Computed values

formula  space group  case  theory  remark  maximum change in position of a host atom [Å]
Co4NiSi10  C2/m  neutral Ni interstitial, 45-atom cell  DFT (LDA)  -  0.170
ε-Fe3N  -  neutral interstitial C atom (C(i)), 24-atom host supercell  DFT-PBE  -  0.083
SeS2  C2  neutral Li interstitial, 24-atom cell  PBE+D3(BJ)  -  0.613
MgO  P42/mnm  neutral Mg interstitial, 32-atom cell  DFT (LDA)  -  0.558
Cu2O  Cmme  neutral Li interstitial, under +2.4% of biaxial strain in the (110) plane, 24-atom cell  DFT-PBE  -  0.405
Ge3C  P63mc  neutral Ge monovacancy (VGe) (next to 1 C), 32-atom host supercell  DFT-r2SCAN  -  0.478
W2MoN3  P-6m2  neutral interstitial B atom (B(i)), 24-atom host supercell  DFT (LDA)  -  1.584
Ga2Al5  R-3m  neutral interstitial N atom (N(i)), 28-atom host supercell  DFT-PBE  -  0.149
TaMo3S6Se2  Pm  neutral Mo interstitial, 24-atom cell  PBE+D3(BJ)  doubtful: the cells may differ in a second way, such as a distortion that only some of them made, so their differences needn't come from the stated change  2.983
body-centered tetragonal ZnO  -  neutral O self-interstitial (O(i)), 32-atom host supercell  DFT-PBEsol  -  0.778
In2Ga2Se3Te  R3m  neutral Ga interstitial, 32-atom cell  r2SCAN+D3(BJ)  -  0.320
SiO2  C2  neutral O interstitial, 24-atom cell  DFT-PBEsol  -  1.079
NbSiC2  P63mc  neutral interstitial O atom (O(i)), 32-atom host supercell  DFT-r2SCAN  -  0.103
Au2Cu  P-3m1  neutral interstitial N atom (N(i)), 27-atom host supercell  DFT-PBE  -  0.225
HfZrGe2O8  I-4  neutral O self-interstitial (O(i)), 24-atom host supercell  DFT-PBE  -  0.607
Sn2GeSiO8  Pmmm  neutral O monovacancy (VO) (next to 1 Si), 24-atom host supercell  DFT-PBE  -  0.337